Simulation summary

PET-OMat-S (machine-learned potential) predicts that Ga5As4Sb (Cm) (+3% uniaxial strain along [010]) has an average volume per atom of 25.4 Å^3/atom.
PBE gives Pt3Cd3Sn2 (Pmm2) a heat of formation of -0.15 eV per atom.